DFT results

[r2SCAN] Sc3RhGaAl2SnGe (Imm2): average DOS within approximately ±0.4 eV of the Fermi level = 0.332 states/eV per atom, energy relative to the Pm ordering = 5.879 meV per atom
[mTASK] Nb6MoNi5 (Immm): average DOS within approximately ±0.4 eV of the Fermi level = 1.035 states/eV per atom
[PBEsol] La4Bi3Te (P2/c): average DOS within approximately ±0.4 eV of the Fermi level = 0.364 states/eV per atom
[rev-vdW-DF2] MoVPt2S8 (P2), on the lattice of MoVPt2Se8: average DOS within approximately ±0.4 eV of the Fermi level = 0.403 states/eV per atom, degree of spin polarisation around EF = -17.18 %, largest atomic spin magnetic moment = 0.704 Bohr magnetons
[SG4] YCu2Sc2Te2O4 (I4/mmm), on the lattice of YCu2Bi2Te2O4: average DOS within approximately ±0.4 eV of the Fermi level = 0.141 states/eV per atom
[r2SCAN] Ta2Co3NiSi6 (R3m), at 9 GPa: average DOS within approximately ±0.4 eV of the Fermi level = 0.321 states/eV per atom
[MS2] HfSnSe2Te2 (P3m1), at 3 GPa: average DOS within approximately ±0.4 eV of the Fermi level = 0.260 states/eV per atom
[PBEsol] Ca2V2Ni11Pd (I4/mmm), at 4 GPa: average DOS within approximately ±0.4 eV of the Fermi level = 0.869 states/eV per atom
[OFR2] ZrSnSi6C4Ge4 (Amm2): average DOS within approximately ±0.4 eV of the Fermi level = 0.261 states/eV per atom
[rVV10] HfMoSe3Te (Pm): average DOS within approximately ±0.4 eV of the Fermi level = 0.614 states/eV per atom, degree of spin polarisation around EF = 8.65 %, largest atomic spin magnetic moment = 0.966 Bohr magnetons
[r²SCAN+D3(BJ)] NbSe2 (P63/mmc), +3% uniaxial strain along [1-100]: average DOS within approximately ±0.4 eV of the Fermi level = 0.611 states/eV per atom, strain energy = 7.363 meV per atom, stress along the uniaxial loading direction (positive for tension) = 3.779 GPa
[MS1] UIrSn2 (Immm): average DOS within approximately ±0.4 eV of the Fermi level = 0.836 states/eV per atom, degree of spin polarisation around EF = 56.35 %, largest atomic spin magnetic moment = 2.538 Bohr magnetons